Calculated properties

Calculations on the elementary step MoCl$_4$* → MoCl$_3$* + Cl* on Cl-covered Mo(321) with 7.2 preadsorbed Cl atoms per nm² (surface cell area 1.11 nm²) with harmonic transition-state theory on optB88-vdW//rev-vdW-DF2 (remark: the same calculation in rev-vdW-DF2 missed its lab check on clean surfaces' barriers; the saddle has no imaginary mode on a rigid slab; the layer rearranges into a higher form than its reference, and a lower one may exist; the saddle is mainly another motion than the bond's breaking; may be too fast, as any rise to the separated fragments isn't counted) yield a base-10 logarithm of the reaction probability per incident gas molecule at 300 °C, if not blocked by the layer of 0.0.
With harmonic transition-state theory on RPBE//rev-vdW-DF2, we obtain for the reaction Ni(iPr-amd)2* → Ni(iPr-amd)* + iPr-amd* on Ni/Si-terminated NiSi(111) precovered with 3.9 Cl per nm² (1.54 nm² cell, iPr-amd: N,N'-diisopropylacetamidinate) (remark: the saddle has no imaginary mode on a rigid slab; the layer rearranges into a higher form than its reference, and a lower one may exist; the search may have missed a lower arrangement of the layer; may be too fast, as any rise to the separated fragments isn't counted) a base-10 logarithm of the reaction probability per incident gas molecule at 300 °C, if not blocked by the layer of -38.6.
Calculations on HCHO(ads) → CH$_2$(ads) + O(ads) on Ru(0001) with 2.9 nm⁻² of preadsorbed trimethylenemethane (1.02 nm² cell, tmm: trimethylenemethane) with harmonic transition-state theory on rev-vdW-DF2 (remark: this method missed its lab check on clean surfaces' barriers; any barrier to entering the layer is left out) yield a base-10 logarithm of the reaction probability per incident gas molecule at 300 °C, if not blocked by the layer of -4.2.
With harmonic transition-state theory on RPBE//rev-vdW-DF2, we obtain for the reaction Cu(P(CH3)3)(Cp)* → Cu(cyclo[CCHCHCHCH])(P(CH3)3)* + H* on Al-terminated θ-CuAl2(001) precovered with 6.0 C2H5 per nm² (1.83 nm² cell) (remark: the barrier may be too high, as the path starts above the reactants' lowest state; the surface itself rearranges; the layer rearranges into a higher form than its reference, and a lower one may exist; the search may have missed a lower arrangement of the layer; may be too fast, as any rise to the separated fragments isn't counted) a base-10 logarithm of the reaction probability per incident gas molecule at 300 °C, if not blocked by the layer of -42.5.
With harmonic transition-state theory on r2SCAN+rVV10//rev-vdW-DF2, we obtain for the reaction MoH2Cp2* → MoHCp2* + H* on Si-terminated tetragonal MoSi2(112) precovered with 3.0 (Cp) per nm² (surface cell area 1.65 nm²) (remark: the same calculation in rev-vdW-DF2 missed its lab check on clean surfaces' barriers; the search may have missed a lower arrangement of the layer; any barrier to entering the layer is left out; may be too fast, as any rise to the separated fragments isn't counted) a base-10 logarithm of the reaction probability per incident gas molecule at 300 °C, if not blocked by the layer of -2.5.
With harmonic transition-state theory on r2SCAN+rVV10//rev-vdW-DF2, we obtain for the reaction Rh(C2H4)2(acac)* → Rh(CH3C(O)CHC(CH2)O)(C2H4)2* + H* on Rh(111) precovered with 5.7 NH per nm² (1.57 nm² cell, acac: acetylacetonate) (remark: the same calculation in rev-vdW-DF2 missed its lab check on clean surfaces' barriers; the barrier may be far too high, as the path may not begin at the reactant's lowest pose; any barrier to entering the layer is left out; the slab's lower magnetic state isn't used; may be too fast, as any rise to the separated fragments isn't counted) a base-10 logarithm of the reaction probability per incident gas molecule at 300 °C, if not blocked by the layer of -0.4.
With harmonic transition-state theory on RPBE//rev-vdW-DF2, we obtain for the reaction SiH$_2$Cl$_2$* → SiH$_2$Cl* + Cl* on Si-terminated NbSi$_2$(10-12) precovered with 7.8 CH$_3$ per nm² (surface cell area 1.53 nm²) (remark: the surface itself rearranges; the layer rearranges into a higher form than its reference, and a lower one may exist; may include a further rebuilding of the surface; any barrier to entering the layer is left out) a base-10 logarithm of the reaction probability per incident gas molecule at 300 °C, if not blocked by the layer of -23.7.
With harmonic transition-state theory on rev-vdW-DF2, we obtain for the reaction SiH3CH3* → SiH2CH3* + H* on Si-terminated tetragonal WSi2(112) precovered with 6.4 Br per nm² (1.24 nm² cell) (remark: this method missed its lab check on clean surfaces' barriers; the layer has a lower arrangement that the search missed; the surface itself rearranges) a base-10 logarithm of the reaction probability per incident gas molecule at 300 °C, if not blocked by the layer of -9.7.
With harmonic transition-state theory on RPBE//rev-vdW-DF2, we obtain for bond cleavage in HCOOH* yielding COOH* and H* on the (211) facet of Ir after preadsorption of 1.6 C5H4Et per nm² (surface cell area 1.82 nm²) (remark: any barrier to entering the layer is left out) a base-10 logarithm of the reaction probability per incident gas molecule at 300 °C, if not blocked by the layer of -3.9.
Calculations on the reaction Al(CH3)2(Cp)* → Al(CH3)(Cp)* + CH3* on Al/Ru-terminated RuAl(110) with harmonic transition-state theory on optB88-vdW//rev-vdW-DF2 (remark: the same calculation in rev-vdW-DF2 missed its lab check on barriers; no saddle was found on the path) yield a log10 of the reactive sticking coefficient at 300 °C of 0.0.
With harmonic transition-state theory on RPBE//rev-vdW-DF2, we obtain for Cl elimination from adsorbed SiHCl$_3$ to adsorbed SiHCl$_2$ on Si-terminated PtSi(011) (lattice axes b < a < c) carrying 15.8 preadsorbed Si/nm² (surface cell area 1.58 nm²) (remark: the search may have missed a lower arrangement of the layer; the saddle is mainly another motion than the bond's breaking) a log10 of the reactive sticking coefficient at 300 °C of -13.0.
With harmonic transition-state theory on optB88-vdW//rev-vdW-DF2, we obtain for AlH(CH$_3$)$_2$* → AlH(CH$_3$)* + CH$_3$* on Cp-precovered (2.4 nm⁻²) Al/Ni-terminated NiAl(110) (surface cell area 1.64 nm²) (remark: the same calculation in rev-vdW-DF2 missed its lab check on clean surfaces' barriers; the search may have missed a lower arrangement of the layer; any barrier to entering the layer is left out) a base-10 logarithm of the reaction probability per incident gas molecule at 300 °C, if not blocked by the layer of 0.0.
With harmonic transition-state theory on RPBE//rev-vdW-DF2, we obtain for the reaction Co(Me-amd)2* → Co(CH3NC(CH2)NCH3)(Me-amd)* + H* on Si-terminated CoSi2(111) precovered with 6.1 I per nm² (1.49 nm² cell, Me-amd: N,N'-dimethylacetamidinate) (remark: the surface itself rearranges; the search may have missed a lower arrangement of the layer; may be too fast, as any rise to the separated fragments isn't counted) a base-10 logarithm of the reaction probability per incident gas molecule at 300 °C, if not blocked by the layer of -30.9.
Calculations on the reaction Ti(CH3CH(CH3)O)4* → Ti(CH3CH(CH3)O)3* + CH3CH(CH3)O* on Si-terminated C54-TiSi2(111) precovered with 4.4 I per nm² (1.82 nm² cell) with harmonic transition-state theory on rev-vdW-DF2 (remark: this method missed its lab check on clean surfaces' barriers; the surface itself rearranges; the layer rearranges into a higher form than its reference, and a lower one may exist; any barrier to entering the layer is left out; only an estimate, as no saddle converged; may be too fast, as any rise to the separated fragments isn't counted) yield a base-10 logarithm of the reaction probability per incident gas molecule at 300 °C, if not blocked by the layer of -9.4.
Calculations on the reaction Co(CO)3(NO)* → Co(CO)2(NO)* + CO* on Co/Si-terminated CoSi(100) precovered with 5.1 CH3 per nm² (1.17 nm² cell) with harmonic transition-state theory on RPBE//rev-vdW-DF2 (remark: the barrier may be too high, as the path starts above the reactants' lowest state; the layer rearranges into a higher form than its reference, and a lower one may exist; any barrier to entering the layer is left out; may be too fast, as any rise to the separated fragments isn't counted) yield a base-10 logarithm of the reaction probability per incident gas molecule at 300 °C, if not blocked by the layer of -17.3.
With harmonic transition-state theory on rev-vdW-DF2, we obtain for the reaction Rh(CH2CHCH2)(CO)2* → Rh(CO)2* + CH2CHCH2* on Si-terminated MnP-type RhSi(011) (axes b < a < c) precovered with 3.8 CH2CHCH2 per nm² (1.58 nm² cell) (remark: this method missed its lab check on clean surfaces' barriers; the layer has a lower arrangement that the search missed; the saddle has no imaginary mode on a rigid slab; the surface itself rearranges; any barrier to entering the layer is left out; may be too fast, as any rise to the separated fragments isn't counted) a base-10 logarithm of the reaction probability per incident gas molecule at 300 °C, if not blocked by the layer of 0.0.
Calculations on the dissociation Si$_2$H$_6$* → SiH$_3$SiH$_2$* + H* on the mixed Ru/Si-terminated RuSi(110) surface (CsCl structure) precovered with 3.1 PF$_3$ per nm² (surface cell area 0.97 nm²) with harmonic transition-state theory on rev-vdW-DF2 (remark: this method missed its lab check on clean surfaces' barriers) yield a base-10 logarithm of the reaction probability per incident gas molecule at 300 °C, if not blocked by the layer of 0.0.
With harmonic transition-state theory on rev-vdW-DF2, we obtain for the reaction Al(C2H5)3* → Al(C2H5)2* + C2H5* on Al-terminated Al3Ti(110) precovered with 7.1 Br per nm² (1.4 nm² cell) (remark: this method missed its lab check on clean surfaces' barriers; the layer has a lower arrangement that the search missed; the surface itself rearranges; the search may have missed a lower arrangement of the layer; may include a further rebuilding of the surface; only an estimate, as no saddle converged; may be too fast, as any rise to the separated fragments isn't counted) a base-10 logarithm of the reaction probability per incident gas molecule at 300 °C, if not blocked by the layer of -13.1.
With harmonic transition-state theory on RPBE//rev-vdW-DF2, we obtain for the reaction Al(C2H5)2(Cp)* → Al(C2H5)(Cp)* + C2H5* on Al-terminated Ni2Al3(10-11) (remark: no saddle was found on the path) a log10 of the reactive sticking coefficient at 300 °C of -4.9.
With harmonic transition-state theory on rev-vdW-DF2, we obtain for the reaction TaBr$_5$* → TaBr$_4$* + Br* on Si-terminated TaSi$_2$(10-12) precovered with 3.9 N(CH$_3$)$_2$ per nm² (surface cell area 1.53 nm²) (remark: this method missed its lab check on clean surfaces' barriers; the surface itself rearranges; may be too fast, as any rise to the separated fragments isn't counted) a base-10 logarithm of the reaction probability per incident gas molecule at 300 °C, if not blocked by the layer of -4.3.
With harmonic transition-state theory on optB88-vdW//rev-vdW-DF2, we obtain for the reaction AlH3(N(CH3)3)* → AlH3* + N(CH3)3* on Al-terminated Al3Ta(110) precovered with 15.1 F per nm² (1.4 nm² cell) (remark: the same calculation in rev-vdW-DF2 missed its lab check on clean surfaces' barriers; the layer has a lower arrangement that the search missed; the surface itself rearranges; counts from the reactant's rearranged layer; the top may be too high, as its layer is in a higher form than the reactant's; the search may have missed a lower arrangement of the layer; may include a further rebuilding of the surface; any barrier to entering the layer is left out; only an estimate, as no saddle converged; may be too fast, as any rise to the separated fragments isn't counted) a base-10 logarithm of the reaction probability per incident gas molecule at 300 °C, if not blocked by the layer of 0.0.